Calculated properties

- bare (111)-oriented nickel surface, ordered monolayer of the thiol C10H5F17S (R-SH → RS* + ½ H2, R = 1H,1H,2H,2H-perfluorodecyl), coverage 3.21 molecules nm⁻², 1 per surface cell: rev-vdW-DF2 (remark: not checked against measurements; uncertain by about 0.2 μB) ΔM_spin of the FM slab upon adsorption -0.6 μB per molecule
- bare (0001)-oriented cobalt surface, ordered monolayer of the phosphonic acid C18H39O3P (R-PO(OH)2 → RPO3H* + ½ H2, R = octadecyl), coverage 3.81 molecules nm⁻², 1 per surface cell: optB88-vdW on rev-vdW-DF2 geometries (remark: not checked against measurements; uncertain by about 0.2 μB) ΔM_spin of the FM slab upon adsorption 0.0 μB per molecule